formula, symmetry, system, functional, result
Th2N2Te, #139, -, "HSE06 with spin-orbit coupling where it matters, at 300 K", valence-band DOS effective mass md* from HSE06 0.41 mₑ
MgB2C2, #57, -, DFT-r2SCAN, magnetic moment 0.00 μ_B/atom
Sr3B2N4, #221, -, DFT-r2SCAN, ΔHf -1.29 eV atom⁻¹
Pd5CuAu3In, #12, -, DFT-r2SCAN, average volume per atom 15.8 A^3/atom
ilmenite-type MnSnO3, R-3, -, r2SCAN+U, OER overpotential 0.58 V; ΔG_O* − ΔG_OH* 1.81 eV; OH adsorption free energy 0.96 eV
Ba3Y2Zr2Si16N28, #35, -, DFT-r2SCAN, average volume per atom 11.9 A^3/atom
SrPt3O6, C2/m, (10-1) surface, DFT-r2SCAN, surface formation energy 0.31 J/m²
Ba2LaC10O3, P21/c, -, DFT-r2SCAN, ΔHf -1.12 eV atom⁻¹
Sr4La2Bi2Mg3NiTa4O24, #2, -, DFT-r2SCAN, modulus of elasticity in shear 73 GPa; Young's modulus E 185 GPa
CdZn2BeTe4, #31, -, G0W0 from r2SCAN (with r2SCAN's spin-orbit coupling added), computed lowest direct G₀W₀ quasiparticle gap including SOC 2.59 eV; computed difference between the direct and fundamental band gaps (G0W0+SOC) 0.00 eV
AgAuZn2, #225, (111) facet, DFT-r2SCAN, work function Φ 4.22 eV
KBa6CaBi3Te3, #146, -, r2SCAN+rVV10, ΔHf -1.49 eV atom⁻¹